DFT results

We ran PBEsol on Mo4Ti2HfIn2S14 (space group P312, trigonal) and found that its ρ is 4.23 g cm⁻³, its energy relative to competing phases is 62 meV/atom and its density of states at the Fermi level is 0.27 per eV per atom.
We ran r²SCAN on the calcium titanium selenide Ca2TiSe4 (space group Pbca, orthorhombic) and found that its ρ is 4.11 g cm⁻³, its energy relative to competing phases is 136 meV/atom and its cohesive energy of the solid is 4.46 eV atom⁻¹.
When LaW2N3 (space group C2/m) is calculated with r²SCAN, the ρ is 12.16 g cm⁻³, the energy relative to competing phases is 172 meV/atom, the cohesive energy of the solid is 6.55 eV atom⁻¹ and the density of states at the Fermi level is 0.07 per eV per atom.
We ran r²SCAN+rVV10 on the scandium cobalt nickel arsenide ScCoNi3As4 (space group Pm, monoclinic) and found that its ρ is 7.34 g cm⁻³, its energy relative to competing phases is 89 meV/atom and its density of states at the Fermi level is 0.50 per eV per atom.
When the tantalum nitride Ta5N3 (space group P-3c1, trigonal) is calculated with r²SCAN, the ρ is 15.53 g cm⁻³, the energy relative to competing phases is 66 meV/atom, the cohesive energy of the solid is 7.82 eV atom⁻¹ and the density of states at the Fermi level is 0.32 per eV per atom.
When the lanthanum yttrium iridium oxide LaYIrO5 (space group P2_1, monoclinic) is calculated with r²SCAN+rVV10, the ρ is 8.46 g cm⁻³, the energy relative to competing phases is 60 meV/atom, the cohesive energy of the solid is 6.53 eV atom⁻¹ and the density of states at the Fermi level is 0.24 per eV per atom.
When α-elemental nitrogen (space group Pa-3, cubic) (ISPIN = 1) is calculated with r²SCAN, the ρ is 0.96 g cm⁻³ and the cohesive energy of the solid is 4.80 eV atom⁻¹. In experiments on N (cubic, Pa-3), the cohesive energy is 4.92 eV per atom. In experiments on N2 (α, cubic, Pa-3), the density is 1.02 g/cm³ (X-ray).
We ran r²SCAN+rVV10 on the ruthenium palladium antimonide Ru2Pd3Sb5 (space group Pnma, orthorhombic) and found that its ρ is 9.76 g cm⁻³, its energy relative to competing phases is 31 meV/atom, its cohesive energy of the solid is 4.40 eV atom⁻¹ and its density of states at the Fermi level is 0.38 per eV per atom.
We ran r²SCAN on the lanthanum copper oxide LaCu3O6 (space group P2_1/m, monoclinic) and found that its ρ is 5.83 g cm⁻³ and its cohesive energy of the solid is 4.69 eV atom⁻¹.
When CoGaAl2 (space group C2/m) is calculated with r²SCAN, the ρ is 5.31 g cm⁻³, the energy relative to competing phases is 14 meV/atom, the cohesive energy of the solid is 4.00 eV atom⁻¹ and the density of states at the Fermi level is 0.23 per eV per atom.
When the technetium nickel boride TcNi2B2 (space group Pmmn, orthorhombic) is calculated with r²SCAN, the ρ is 8.66 g cm⁻³, the energy relative to competing phases is 31 meV/atom, the cohesive energy of the solid is 5.90 eV atom⁻¹ and the density of states at the Fermi level is 0.41 per eV per atom.
We ran r²SCAN+rVV10 on the nickel gallium arsenide Ni3GaAs3 (space group Pmn2_1, orthorhombic) and found that its ρ is 7.70 g cm⁻³, its energy relative to competing phases is 47 meV/atom, its cohesive energy of the solid is 4.16 eV atom⁻¹ and its density of states at the Fermi level is 0.36 per eV per atom.
We ran r²SCAN+rVV10 on Mg3NTe2 (space group Pmm2) and found that its ρ is 3.89 g cm⁻³, its energy relative to competing phases is 75 meV/atom and its cohesive energy of the solid is 3.42 eV atom⁻¹.
When the cadmium manganese sulfide CdMn3S4 (space group P3m1, trigonal) is calculated with r²SCAN+rVV10, the ρ is 3.81 g cm⁻³, the energy relative to competing phases is 16 meV/atom and the cohesive energy of the solid is 4.01 eV atom⁻¹.
We ran r²SCAN on the scandium molybdenum nitride ScMoN2 (space group R-3m, rhombohedral) (ISPIN = 1) and found that its ρ is 6.71 g cm⁻³, its cohesive energy of the solid is 6.10 eV atom⁻¹ and its density of states at the Fermi level is 0.353 per eV per atom.
We ran r²SCAN on Au2O2F6 (space group P-1, triclinic) and found that its ρ is 5.98 g cm⁻³, its energy relative to competing phases is 2 meV/atom and its cohesive energy of the solid is 2.71 eV atom⁻¹.
When the yttrium bismuth indium oxide YBiIn2O6 (space group P3, trigonal) is calculated with r²SCAN+rVV10, the ρ is 7.20 g cm⁻³, the energy relative to competing phases is 41 meV/atom and the cohesive energy of the solid is 5.17 eV atom⁻¹.
We ran r²SCAN+rVV10 on Cu3AlP2 (space group R-3m) and found that its ρ is 5.35 g cm⁻³, its energy relative to competing phases is 247 meV/atom, its cohesive energy of the solid is 3.93 eV atom⁻¹ and its density of states at the Fermi level is 0.36 per eV per atom.
When Li2Fe2Ru2O9 (space group P-3c1) is calculated with r²SCAN, the ρ is 5.28 g cm⁻³, the energy relative to competing phases is 20 meV/atom and the cohesive energy of the solid is 4.91 eV atom⁻¹.
We ran r²SCAN on the lanthanum iron gallium germanide LaFeGa4Ge2 (space group P4/mmm, tetragonal) and found that its ρ is 6.88 g cm⁻³, its energy relative to competing phases is 89 meV/atom, its cohesive energy of the solid is 3.75 eV atom⁻¹ and its density of states at the Fermi level is 0.31 per eV per atom.
When the barium tin oxide BaSn2O5 (space group R-3m, rhombohedral) is calculated with r²SCAN, the ρ is 6.96 g cm⁻³, the energy relative to competing phases is 81 meV/atom and the cohesive energy of the solid is 5.00 eV atom⁻¹.
We ran r²SCAN+rVV10 on AgSbO4H2 (space group P2_1/c, monoclinic) and found that its ρ is 5.86 g cm⁻³, its energy relative to competing phases is 23 meV/atom and its cohesive energy of the solid is 3.88 eV atom⁻¹.
When the lutetium niobium oxide LuNbO3 (space group Pbca, orthorhombic) is calculated with r²SCAN+rVV10, the ρ is 8.59 g cm⁻³, the energy relative to competing phases is -41 meV/atom and the cohesive energy of the solid is 7.33 eV atom⁻¹.
We ran r²SCAN on MoRh2Cu (space group I-4m2) and found that its ρ is 11.15 g cm⁻³, its energy relative to competing phases is 140 meV/atom, its cohesive energy of the solid is 5.15 eV atom⁻¹ and its density of states at the Fermi level is 0.74 per eV per atom.
We ran r²SCAN+rVV10 on the zirconium tin oxide ZrSn2O6 (space group Pca2_1, orthorhombic) and found that its ρ is 6.55 g cm⁻³, its energy relative to competing phases is 26 meV/atom and its cohesive energy of the solid is 5.88 eV atom⁻¹.
We ran r²SCAN+rVV10 on Cr2SiBi (space group P-1, triclinic) and found that its ρ is 7.65 g cm⁻³, its energy relative to competing phases is 89 meV/atom, its cohesive energy of the solid is 3.79 eV atom⁻¹ and its density of states at the Fermi level is 0.44 per eV per atom.
We ran r²SCAN on In3WO6 (space group C2221) and found that its ρ is 7.34 g cm⁻³, its energy relative to competing phases is 49 meV/atom, its cohesive energy of the solid is 5.04 eV atom⁻¹ and its density of states at the Fermi level is 0.06 per eV per atom.
We ran r²SCAN on intermetallic Fe4Ru3Ga (space group R-3m, rhombohedral) and found that its ρ is 9.56 g cm⁻³, its cohesive energy of the solid is 5.11 eV atom⁻¹ and its density of states at the Fermi level is 0.749 per eV per atom.
When intermetallic MgWRh2 (space group P4/mmm, tetragonal) is calculated with r²SCAN, the ρ is 11.65 g cm⁻³, the energy relative to competing phases is 51 meV/atom, the cohesive energy of the solid is 5.47 eV atom⁻¹ and the density of states at the Fermi level is 0.55 per eV per atom.
We ran r²SCAN on InAlO3 (space group P63/mmc) and found that its ρ is 5.80 g cm⁻³ and its cohesive energy of the solid is 5.45 eV atom⁻¹.
We ran r²SCAN+rVV10 on Cd4MnTeSe4 (space group I-4) and found that its ρ is 5.47 g cm⁻³, its energy relative to competing phases is 16 meV/atom and its cohesive energy of the solid is 2.91 eV atom⁻¹.
When the manganese zinc gallium phosphide MnZn2Ga2P4 (space group P-42_1m, tetragonal) is calculated with r²SCAN+rVV10, the ρ is 4.44 g cm⁻³, the energy relative to competing phases is 13 meV/atom and the cohesive energy of the solid is 3.43 eV atom⁻¹.